Simulation summary

Compound; Case; Functional; Remark; Result
NH2-terminated α-cristobalite SiO2(101) (4.9 NH2/nm²); "surface N atom (bonded to H, and to C of the adsorbate; 2.0 Å above the adsorbate-free surface's top heavy atom) beside reacted CO (turned into CH2NO (with NH2 from the slab, on Si)), surface concentration Γ = 0.61 nm⁻²"; r²SCAN on r²SCAN+rVV10 geometries; "one of several forms of this termination; the surface is metastable, as it has a lower form; other products may be lower; less sure, as electrons probably drifted into a level that the hole pulls down"; net Bader charge of the core-ionized nitrogen atom, core-hole charge included -1.15 e
wurtzite gallium(III) nitride; lithium substitutional on gallium next to an aluminum substitutional on gallium (Li(Ga)–Al(Ga)), charge state -2; DFT-r2SCAN; -; "q_Bader(N) for one atom 1.1 Å from the defect center -1.88 e; q_Bader(N) averaged over 2 atoms 2.5 Å from the defect center -1.81 e; q_Bader(N) averaged over 2 atoms 2.6 Å from the defect center -1.65 e; q_Bader(Ga) averaged over 4 atoms 2.7 Å from the defect center 1.60 e; q_Bader(N) for one atom 3.3 Å from the defect center -1.80 e; q_Bader(N) for one atom 3.4 Å from the defect center -1.65 e"
bare W(110) surface; N atom (bonded to 2 C and Zr) of intact adsorbed ZrCp(NMe2)3, surface concentration Γ = 0.88 nm⁻²; r²SCAN on r²SCAN+rVV10 geometries; partly dissociated, with a bond stretched by over 18%; Bader effective charge of nitrogen in the ground state -1.27 e
2H-aluminium nitride; sulfur substitutional on nitrogen next to a gallium substitutional on aluminum (S(N)–Ga(Al)), charge state -1; DFT-r2SCAN; -; "q_Bader(N) averaged over 3 atoms 2.4 Å from the defect center -2.25 e; q_Bader(Al) averaged over 3 atoms 2.9 Å from the defect center 2.39 e; q_Bader(Al) for one atom 3.0 Å from the defect center 2.41 e; q_Bader(N) for one atom 3.1 Å from the defect center -2.41 e; q_Bader(Al) averaged over 2 atoms 3.2 Å from the defect center 2.41 e; q_Bader(Al) averaged over 4 atoms 3.4 Å from the defect center 2.41 e"
clean cubic TaN(100) in a distorted geometry; N atom (bonded to N, and to 2 Ta of the surface) of intact adsorbed N2, surface concentration Γ = 0.65 nm⁻²; r²SCAN on r²SCAN+rVV10 geometries; "the thin slab distorts; the surface is metastable, as it has a lower form"; "Bader effective charge of nitrogen in the ground state -0.64 e; net Bader charge of the core-ionized nitrogen atom, core-hole charge included -0.92 e; increase in the adsorbate's Bader electron population with the core hole (an overestimate of the charge transfer) 1.06"
TiN(111) with NH adsorbed at 100% of the lattice positions that the next N atoms would occupy; "surface N atom (bonded to H and 3 Ti, and to Zr of the adsorbate; donating an H bond to Cl; 0.1 Å above the adsorbate-free surface's top heavy atom; one of 3 alike) beside intact adsorbed ZrCl4, surface concentration Γ = 1.08 nm⁻²"; r²SCAN on r²SCAN+rVV10 geometries; an idealized termination; "Bader effective charge of nitrogen in the ground state -1.60 e; net Bader charge of the core-ionized nitrogen atom, core-hole charge included -1.42 e; range (max − min) of N 1s shifts over like atoms in the initial-state approximation 0.18 eV"
fully H-covered Ge(111) (one terminal H per top Ge); "N atom (in C6H18HfN3; bonded to 2 C and Hf; one of 3 alike) of the adsorbed product of the step Ge-H* + Hf(NMe2)4 → Ge-Hf(NMe2)3* + HNMe2, surface concentration Γ = 0.80 nm⁻²"; r²SCAN on r²SCAN+rVV10 geometries; the product may have lower forms; "Bader effective charge of nitrogen in the ground state -1.30 e; net Bader charge of the core-ionized nitrogen atom, core-hole charge included -1.20 e; increase in the adsorbate's Bader electron population with the core hole (an overestimate of the charge transfer) 0.21"
hydroxylated monoclinic HfO2(-111) surface (2.3 terminal OH/nm², 2.3 bridging OH/nm²); "N atom (in C16H40N4Ta; bonded to H, 2 C and Ta; donating an H bond to O) of reacted Ta(NtBu)(NEt2)3 (turned into C16H40N4Ta (with H from the slab, on O)), surface concentration Γ = 0.57 nm⁻²"; r²SCAN on r²SCAN+rVV10 geometries; other products may be lower; "Bader effective charge of nitrogen in the ground state -1.25 e; net Bader charge of the core-ionized nitrogen atom, core-hole charge included -1.24 e; increase in the adsorbate's Bader electron population with the core hole (an overestimate of the charge transfer) 0.12"
pristine β-Si3N4(10-10); "surface N atom (bonded to H and 2 Si; donating an H bond to N; level with the adsorbate-free surface's top heavy atom) beside reacted aniline (split into C6H6N (on Si) and H (on N)), surface concentration Γ = 0.76 nm⁻²"; r²SCAN on r²SCAN+rVV10 geometries; other products may be lower; "Bader effective charge of nitrogen in the ground state -2.01 e; net Bader charge of the core-ionized nitrogen atom, core-hole charge included -1.57 e"